Calculated properties

Ru(0001), with a full layer of H in fcc hollows, surface Ru atom (bonded to 2 H and 9 Ru, and to 2 C of the adsorbate; 0.2 Å above the adsorbate-free surface's top heavy atom) beside intact adsorbed C2H2, coverage 0.99 per nm² | r²SCAN on r²SCAN+rVV10 geometries (remark: at best metastable, as a reacted form is lower; a bond of the surface opens) | Bader charge of Ru (ground state) 0.24 e | Bader charge of Ru (with the core hole, counting its charge) -0.08 e
a-TiO2, reaction Ti-O + HBr → Ti-Br + H-O of one molecule with one Ti-O bond, for one representative 1.74 Å Ti–O bond, attacked Ti coordinated by 6 O, leaving O by 2 Ti, Ti–O–Ti angle 165° | PBE0-D3(BJ) on r²SCAN+rVV10 geometries (remark: a learned potential made the glass; the molecule splits at another bond first; the attacked bond doesn't fully break) | theoretical gap of the cell at Γ (in the product) 4.37 eV